compound; system; method; remark; change in standard Gibbs free energy at 25 °C [kJ mol⁻¹]
aqueous conversion of [Fe(C2H3N3)2(H2O)4]³⁺ (octahedral, sextet, ligand bound by 2 ring N, protonated at ring N ×2) to [Fe(C2H3N3)(C2H4N3)(OH)(H2O)3]³⁺ (octahedral, sextet, ligand bound by 2 ring N, protonated at ring N ×3); "balanced by liquid water; ligand, in any protonation state: 1,2,4-triazole"; r2SCAN-D4/SMD//B3LYP-D4 with no outer waters; not checked against measurements; -10.5
the aqueous conversion of [Ti(C4H5O4)(OH)3(H2O)] (distorted octahedral, singlet, ligand bound by 2 carboxyl O, protonated at carboxyl O) to [Ti(C4H4O4)(OH)2(H2O)] (trigonal bipyramidal, singlet, ligand bound by 2 carboxyl O); "balanced by liquid water; ligand, in any protonation state: succinate"; ωB97M-V/SMD//B3LYP-D4 with no outer waters; not checked against measurements; 17.0
aqueous conversion of [Ni(C2H7NO)(H2O)4]²⁺ (octahedral, triplet, ligand bound by 1 alcohol OH and 1 amine N, protonated at coordinated alcohol O) to [Ni(C2H7NO)(H2O)5]²⁺ (octahedral, triplet, ligand bound by 1 amine N, protonated at alcohol O); "balanced by liquid water; ligand, in any protonation state: ethanolamine"; ωB97M-V/SMD//B3LYP-D4 with no outer waters; not checked against measurements; 19.6
aqueous conversion of [CeF4(H2O)4] (dodecahedral, singlet) to [CeF4(H2O)3] (pentagonal bipyramidal, singlet); H₂O(l) used to balance the equation; ωB97M-V/SMD//B3LYP-D4 with no outer waters; not checked against measurements; -3.6
the aqueous conversion of [Mn(NH2OH)(H2O)5]²⁺ (octahedral, sextet, ligand bound by 1 O on N, protonated at amine N) to [Mn(NH2OH)(H2O)5]²⁺ (octahedral, sextet, ligand bound by 1 O on NH, protonated at coordinated O on N); ligand, in any protonation state: hydroxylamine; LC-ωPBE-D3(BJ)/SMD//B3LYP-D4 with no outer waters; not checked against measurements; 12.3
the aqueous conversion of [Cu(C3H4N2)(H2O)3]⁺ (roughly seesaw, singlet, ligand bound by 1 ring N, protonated at ring N) to [Cu(C3H4N2)(H2O)]⁺ (linear, singlet, ligand bound by 1 ring N, protonated at ring N); "balanced by liquid water; ligand, in any protonation state: pyrazole"; LC-ωPBE-D3(BJ)/SMD//B3LYP-D4 with no outer waters; not checked against measurements; -14.8
the aqueous conversion of [Sc(C2H5NO2)(OH)(H2O)4]²⁺ (pentagonal bipyramidal, singlet, ligand bound by 2 carboxyl O, protonated at amine N) to [Sc(C2H4NO2)(H2O)5]²⁺ (capped trigonal prismatic, singlet, ligand bound by 1 amine N and 1 carboxyl O); "balanced by liquid water; ligand, in any protonation state: glycinate"; ωB97M-V/SMD//B3LYP-D4 with no outer waters; not checked against measurements; 6.6
aqueous conversion of [Pb(H2PO4)(H2O)4]⁺ (roughly square pyramidal, singlet, ligand bound by 1 phosphoryl O, protonated at phosphoryl O ×2) to [Pb(H2PO4)(H2O)3]⁺ (seesaw, singlet, ligand bound by 1 phosphoryl O, protonated at phosphoryl O ×2); "balanced by liquid water; ligand, in any protonation state: phosphate"; PBE0-D3(BJ)/SMD//B3LYP-D4 with no outer waters; not checked against measurements; -2.7